r2SCAN run on B in place of Si at the interface of PtSi(110) on Si(111), 1.3×10¹⁴ per cm² (remark: an idealized interface; this method failed its lab check) finished: electron barrier = 0.72 eV, hole barrier = 0.05 eV
r2SCAN+rVV10 run on P63/mmc MoTe2(0001) on P-3m1 CaZn2P2(0001) finished: work of separation = 0.38 J/m², shortest distance across = 3.23 Å, interface dipole = -0.35 eV
r2SCAN+rVV10 with HSE06 band edges run on trigonal SrMg2Sb2(0001) deposited on orthorhombic Nd2S3(101) (remark: 4f levels left out) finished: valence offset (film less substrate) = 1.31 eV, conduction offset (film less substrate) = 1.17 eV
r2SCAN+rVV10 run on Ni(001) on Mo2N(001) (anti-anatase structure) (remark: this method failed its lab check) finished: work of separation = 3.93 J/m², work of adhesion (at most twice the metal's surface energy) = 3.93 J/m², contact angle = 70 degrees
r2SCAN+rVV10 run on cubic Gd2O3(110) covered by cubic Ho2O3(110) finished: work of separation = 3.07 J/m², shortest distance across = 2.23 Å, interface dipole = 0.38 eV
r2SCAN+rVV10 run on rhombohedral CuGaO2(11-20) covered by orthorhombic AlGaN2(010) [wurtzite (10-10)] finished: work of separation = 2.72 J/m², shortest distance across = 1.86 Å, interface dipole = 0.78 eV
r2SCAN+rVV10 run on Pnma NiGe(001) on F-43m CdS(110) finished: shortest distance across = 2.29 Å, interface dipole = -0.43 eV
r2SCAN+rVV10 run on Pm-3m MgAg(100) on Pnma LaYO3(100) finished: shortest distance across = 1.97 Å, interface dipole = 1.39 eV
r2SCAN+rVV10 run on W(110) bonded to TiSi-terminated Mn5Si3-structured Ti5Si3(10−11) finished: work of separation = 4.00 J/m², work of adhesion (at most twice the metal's surface energy) = 4.00 J/m², contact angle = 89 degrees, spacing = 1.75 Å
r2SCAN+rVV10 run on monoclinic Te2O5(001) covered by cubic InP(110) finished: work of separation = 0.85 J/m², shortest distance across = 1.62 Å, interface dipole = -0.64 eV
r2SCAN with HSE06 band edges run on ZrSi2 on Si(001), with segregated S (remark: this method failed its lab check) finished: electron barrier = 0.40 eV, hole barrier = 0.72 eV
r2SCAN run on a-SiO2/largely crystalline HfO2 stack with a dipole layer of TeO_x, 10.9×10¹⁴ cations cm⁻² (remark: a learned potential made the glass; this method failed its lab check) finished: threshold shift = -0.941 V, added thickness = 5.379 Å, energy per cation from its crystalline oxide = -0.047 eV